When CBrN (space group Imm2) is calculated with HSE06+D3, the conduction-band effective mass is 0.74 m₀. When GePb2Te3 (space group Immm, No. 71) is calculated with SOGGA (remark: doubtful: the gap is so narrow that the bands may be inverted), the conduction-band effective mass is 0.11 m₀.